First-principles data

## Ba$_{2}$BiSb$_{2}$ in Immm
r²SCAN+rVV10 results
elastic constant (C11): 60.0 GPa
elastic constant (C12): 36.4 GPa
elastic constant (C13): 26.3 GPa
elastic constant (C22): 66.3 GPa
elastic constant (C23): 14.1 GPa
elastic constant (C33): 78.5 GPa

## B$_{3}$CrFe in Cmcm
r2SCAN meta-GGA results
elastic constant (C11): 400 GPa
elastic constant (C12): 85.9 GPa
elastic constant (C13): 136 GPa
elastic constant (C22): 578 GPa
elastic constant (C23): 127 GPa
elastic constant (C33): 560 GPa